DFT results

Within DFT-r2SCAN, an extra Mn atom in amorphous InGaZnO4 (charge +3, mean over cells' lowest sites) (remark: a learned potential made the glass) is found to have a q_Bader(Mn) of 1.78 e and a net spin moment of 4 Bohr magnetons. a single interstitial Mn atom in a-HfO2 (charge +1, mean over cells' lowest sites) was studied in DFT-r2SCAN (remark: a learned potential made the glass; an electronic state is unsure; charge or spin leaves the guest in some cells), where its q_Bader(Mn) equals 1.21 e and its net spin moment equals 4 Bohr magnetons. Within DFT-r2SCAN, manganese diffusion by exchange with a vacancy in cubic RuTi (Pm-3m) (on Ti's site, paired with a vacancy of Ti) is found to have a QTAIM charge of Mn in the ground-state configuration of 0.62 e, a Mn magnetic moment in the lowest-energy configuration of 3.81 Bohr magnetons, a relaxation volume Ω_rel of the lowest-energy state of -7.3 Å3, a minimum Mn-Ru distance in the ground state of 2.65 angstrom and a minimum Mn-Ti distance in the ground state of 3.00 angstrom. Within r2SCAN+rVV10, one Mn atom on free-standing pristine monolayer h-BN, at 2% biaxial tension (where it lands) is found to have a q_Bader(Mn) of 0.05 e, a Mn magnetic moment (Hirshfeld) of 5.01 Bohr magnetons, a net spin moment of 5 Bohr magnetons, a closest Mn–N distance of 3.49 angstrom and a closest Mn–B distance of 3.57 angstrom.